With LAK on r2SCAN geometries, we obtain for an In atom (bonded to 5 O; 3.17 Å from the defect) at interstitial H (charge -1; as H on metal; nearest metals Zn at 1.6 Å, Ga at 2.0 Å, Zn at 3.0 Å, Zn at 3.1 Å and In at 3.2 Å) in low-density amorphous structure of InGaZnO4 at 5.53 grams per cubic centimetre (remark: such values missed their lab check, which had only other elements; a learned potential made the glass; usually not the lowest form at this charge) a quadrupole coupling C_Q of ¹¹⁵In of 161 MHz.
Calculations on an In atom (bonded to 6 O; 2.53 Å from the defect) (the higher in coupling of 2 such) at interstitial H (charge +1; as a hydroxyl; nearest metals In at 2.5 Å, In at 2.5 Å, In at 3.0 Å, In at 3.0 Å and In at 3.0 Å) in amorphous 5:1:3 indium-gallium-zinc oxide with LAK on r2SCAN geometries (remark: such values missed their lab check, which had only other elements; a learned potential made the glass) yield a quadrupole coupling C_Q of ¹¹⁵In of -76 MHz.
Calculations on an In atom (bonded to 5 O; to 6 O without the defect; 2.40 Å from the defect) at interstitial H (charge +1; as a hydroxyl; nearest metals In at 2.4 Å, Ga at 2.7 Å, In at 2.7 Å, In at 2.8 Å and In at 2.9 Å) in amorphous InGaO_x (In/Ga = 3/1) with HSE06 on r2SCAN geometries (remark: such values missed their lab check, which had only other elements; a learned potential made the glass) yield a quadrupole coupling C_Q of ¹¹⁵In of -179 MHz.
With LAK on r2SCAN geometries, we obtain for an In atom (bonded to 6 O; 3.80 Å from the defect) at an O vacancy (charge 0; the missing O was bonded to 2 In and 2 Ga; nearest metals Ga at 1.5 Å, Ga at 1.7 Å, In at 2.3 Å, In at 2.4 Å and Ga at 3.4 Å) in amorphous 4:1:1 indium-gallium-zinc oxide (remark: such values missed their lab check, which had only other elements; a learned potential made the glass; the structure isn't a minimum in HSE06) a quadrupole coupling C_Q of ¹¹⁵In of -205 MHz.